DFT-HSE06 predicts that a neutral native Zr interstitial (Zr_i) in trigonal Sc3Zr3MnAs2 (#157) (pure-element reservoirs, 27-atom supercell) (remark: doubtful: it includes the strain energy of another functional's geometry) has an energy of formation of 3.14 eV.
LAK gives neutral Ga on the Sb site (Ga_Sb) (next to 3 Al and 1 Ga) in rhombohedral GaAl3As2Sb2 (#160) (pure-element reservoirs, 32-atom supercell) (remark: doubtful: it includes the strain energy of another functional's geometry) an energy of formation of 1.49 eV.
DFT-PBEsol gives a neutral missing Pt atom (Va_Pt) in tetragonal Nb6VPt (#139) (pure-element reservoirs, 32-atom supercell) an energy of formation of 4.11 eV.
SevenNet-0 (machine-learned potential) gives a neutral H interstitial defect (H_i) in tetragonal LaInO (#129) (pure-element reservoirs, 24-atom supercell) an energy of formation of 0.03 eV.
r2SCAN+D3(BJ)-ATM gives a neutral missing O atom (v_O) (site 2 of 8) in monoclinic Mg3In2SnO8 (#8) (pure-element reservoirs, 28-atom supercell) an energy of formation of 4.90 eV.
HSE06+D3(BJ) predicts that neutral Sn on the Hf site (Sn_Hf) (next to 5 Se and 1 Te) in monoclinic Hf2SnSe5Te (#8) (pure-element reservoirs, 27-atom supercell) (remark: doubtful: it includes the strain energy of another functional's geometry) has an energy of formation of 3.34 eV.
DFT-r2SCAN gives a neutral missing Zr atom (v_Zr) in monoclinic BaZrWN4 (#11) (pure-element reservoirs, 28-atom supercell) an energy of formation of 10.79 eV.
DFT-r2SCAN predicts that a neutral N interstitial in Hf3ZrC2Te2 (P3m1) (32-atom cell, from the pure elements) has an energy of formation of 1.03 eV.